low-density a-InGaZnO₄ model with ρ = 5.24 g·cm⁻³, Ga atom (neighbours O at 1.84, 1.86 and 1.96 Å; H at 1.58 Å; nearest metal In at 2.80 Å; 1.58 Å from the defect) at an O vacancy holding two H (charge 0; as two H on metals; the missing O was bonded to 2 In and 1 Ga; nearest metals Ga at 1.8 Å, In at 2.3 Å, In at 2.4 Å, Ga at 3.2 Å and Ga at 3.4 Å) by LAK ΔSCF on r2SCAN geometries (remark: not checked against measurements; a learned potential made the glass) -> Ga 2p binding energy relative to the average for gallium in the defect-free film -0.06 eV
amorphous InGaZnO_x (In/Ga/Zn molar ratio 2/1/2), Ga atom (neighbours O at 1.89, 1.89 and 1.90 Å; H at 1.57 Å; nearest metal Zn at 2.97 Å; 1.57 Å from the defect) at an O vacancy holding two H (charge +2; as one H on metal and a hydroxyl; the missing O was bonded to 3 In and 1 Ga; nearest metals Ga at 1.8 Å, In at 2.3 Å, In at 2.5 Å, In at 2.5 Å and Ga at 3.6 Å) by HSE06 ΔSCF on r2SCAN geometries (remark: not checked against measurements; a learned potential made the glass; without the cell's charged background, about 0.2 eV higher per unit of positive charge) -> Ga 2p binding energy relative to the average for gallium in the defect-free film 0.33 eV
zinc-blende GaAs (F-43m), Ge on As's site, charge -1, atom: Ga with 1 Ge at 2.40 Å and 3 As at 2.47 Å, 2.4 Å from the defect by r2SCAN ΔSCF (remark: such values missed their lab check, which had only other elements; one k-point can split like atoms by about 0.3 eV) -> ΔBE(Ga 2p) vs. defect-free bulk -0.60 eV, initial-state term of ΔEB(Ga 2p) (defective minus perfect crystal) -0.56 eV, screening contribution to the Ga 2p binding-energy shift with respect to the pristine crystal -0.04 eV
amorphous Ga2O3, metal with a share of the trapped electrons at an O vacancy holding one H (charge -1; with two electrons trapped on metals) by LAK ΔSCF on r2SCAN geometries (remark: not checked against measurements; a learned potential made the glass; without the cell's charged background, about 0.2 eV higher per unit of positive charge; some sites include a lasting rearrangement of the glass; most sites are probably less stable than at charge +1) -> ΔEB(Ga 2p) relative to the Ga average in the defect-free film (mean of 22 sites where the atom is Ga) -0.42 eV, minimum Ga 2p core-level binding-energy shift over 22 Ga sites (relative to the Ga mean in the defect-free film) -1.35 eV, Ga 2p BE shift vs. the defect-free film's Ga mean (highest of 22 sites occupied by Ga) -0.02 eV
GaAs(110) with an overlayer of HfO₂, Ga atom (bonded to 4 As at 2.47 to 2.49 Å; 2.8 Å into the GaAs from the interface) in a stack by PBEsol ΔSCF on HSE06 geometries (remark: atoms' shifts narrowly missed their lab check; one small model of the interface) -> Ga 2p chemical shift from the average binding energy in the bulk-like region of the GaAs -0.02 eV, initial-state Ga 2p CLS (vs. GaAs interior average) -0.08 eV, total minus initial-state Ga 2p core-level shift (both relative to the mean line inside the GaAs) 0.06 eV
amorphous InGaZnO_x (In/Ga/Zn molar ratio 2/1/3), Ga atom (neighbours O at 1.82, 1.86, 1.87 and 1.88 Å; nearest metal Ga at 2.74 Å), defect-free, quenched sample 1 by HSE06 ΔSCF on r2SCAN geometries (remark: not checked against measurements; a learned potential made the glass) -> Ga 2p binding energy relative to the average for gallium in the defect-free film 0.09 eV
amorphous GaZnO_x (Ga/Zn = 5/1), Ga atom (with a share of the trapped electrons; neighbours O at 1.83, 1.88 and 1.98 Å; nearest metal Ga at 2.44 Å; 1.7 Å from the defect) at an O vacancy holding one H (charge -1; as H on metal; the missing O was bonded to 3 Ga; nearest metals Ga at 1.5 Å, Ga at 1.7 Å, Ga at 1.9 Å, Ga at 3.3 Å and Ga at 3.5 Å) by r2SCAN ΔSCF (remark: not checked against measurements; a learned potential made the glass; metals trap two of the electrons, and in HSE06 such forms are almost never as stable as charge +1; without the cell's charged background, about 0.2 eV higher per unit of positive charge) -> Ga 2p binding energy relative to the average for gallium in the defect-free film -0.53 eV
hexagonal gallium(III) nitride, missing N atom complexed with a Mg-on-Ga substitution, charge +2, atom: Ga with 3 N at 1.87 Å, 2.3 Å from the defect by PBEsol ΔSCF on r2SCAN geometries (remark: such values missed their lab check, which had only other elements) -> ΔBE(Ga 2p) vs. defect-free bulk 1.59 eV
amorphous InGaZnO_x (In/Ga/Zn molar ratio 2/1/1), nearest metal to an H on metal at an O vacancy holding two H (charge 0) by r2SCAN ΔSCF (remark: not checked against measurements; a learned potential made the glass; some sites include a lasting rearrangement of the glass) -> ΔEB(Ga 2p) relative to the Ga average in the defect-free film (mean of 4 sites where the atom is Ga) -0.02 eV, minimum Ga 2p core-level binding-energy shift over 4 Ga sites (relative to the Ga mean in the defect-free film) -0.28 eV, Ga 2p BE shift vs. the defect-free film's Ga mean (highest of 4 sites occupied by Ga) 0.28 eV, 1-sigma scatter of the Ga 2p core-electron binding energy shift (ΔCEBE) across 4 sites where the atom concerned is gallium 0.23 eV, ΔEB(In 3d) relative to the In average in the defect-free film (mean of 5 sites where the atom is In) 0.29 eV, minimum In 3d core-level binding-energy shift over 5 In sites (relative to the In mean in the defect-free film) 0.11 eV
amorphous InGaZnO_x (In/Ga/Zn molar ratio 5/1/3), metal with a share of the trapped electrons at an O vacancy (charge 0) by r2SCAN ΔSCF (remark: not checked against measurements; a learned potential made the glass) -> ΔEB(Ga 2p) relative to the Ga average in the defect-free film (mean of 4 sites where the atom is Ga) -0.28 eV, minimum Ga 2p core-level binding-energy shift over 4 Ga sites (relative to the Ga mean in the defect-free film) -0.78 eV, Ga 2p BE shift vs. the defect-free film's Ga mean (highest of 4 sites occupied by Ga) 0.00 eV, 1-sigma scatter of the Ga 2p core-electron binding energy shift (ΔCEBE) across 4 sites where the atom concerned is gallium 0.36 eV
all-amorphous Al₂O₃-on-In₃GaZn₂O₈ stack, Ga atom (bonded to 4 O at 1.81 to 1.90 Å; 2.5 Å from the defect's centre; 3.3 Å into the amorphous In3GaZn2O8 from the interface) at an O vacancy (charge +2; 2.8 Å into the amorphous In3GaZn2O8 from the interface) in a stack by PBEsol ΔSCF on HSE06 geometries (remark: atoms' shifts narrowly missed their lab check; one small model of the interface; includes a wider rearrangement of the stack; atoms move off their sites) -> Ga 2p core-level shift with respect to the mean binding energy in the interior of a-In₃GaZn₂O₈ without the defect 0.26 eV, ΔE_init(Ga 2p) relative to the mean binding energy inside defect-free a-In₃GaZn₂O₈ 0.32 eV, final-state shift ΔEFS(Ga 2p) vs. the mean line inside a-In₃GaZn₂O₈ without the defect -0.06 eV
amorphous InGaZnO_x (In/Ga/Zn molar ratio 1/2/1), Ga atom (with a share of the trapped electrons; neighbours O at 1.90, 1.96 and 2.08 Å; nearest metal Zn at 2.38 Å; 4.02 Å from the defect) at an O vacancy holding one H (charge -1; as H on metal; the missing O was bonded to 1 In, 2 Ga and 1 Zn; nearest metals Zn at 1.8 Å, In at 2.2 Å, Ga at 2.4 Å, Ga at 3.1 Å and Zn at 3.4 Å) by HSE06 ΔSCF on r2SCAN geometries (remark: not checked against measurements; a learned potential made the glass; it may ionize in a larger cell; metals trap two of the electrons, and in HSE06 such forms are almost never as stable as charge +1; without the cell's charged background, about 0.2 eV higher per unit of positive charge) -> Ga 2p binding energy relative to the average for gallium in the defect-free film -0.65 eV